DFT results

1. C2V (space group P6/mmm, hexagonal), with the lattice vectors of VB2: DFT-PBEsol (remark: without LO-TO splitting) highest optical phonon frequency at Γ 397 cm⁻¹
2. Al2AsInP2 (space group I-4m2, tetragonal): GFN1-xTB (tight binding) (remark: without LO-TO splitting) highest optical phonon frequency at Γ 389 cm⁻¹